First-principles data

LAK on r2SCAN geometries run on amorphous InGaZnO4 of low density (4.75 g/cm³), O atom (bonded to 3 In; 3.88 Å from the defect) at an O vacancy holding two H (charge 0; as two H on metals; the missing O was bonded to 2 In and 1 Ga; nearest metals Ga at 1.9 Å, In at 2.3 Å, In at 2.3 Å, In at 3.5 Å and Zn at 4.0 Å) (remark: such values missed their lab check; a learned potential made the glass) finished: ¹⁷O QCC (C_Q) = 3.87 MHz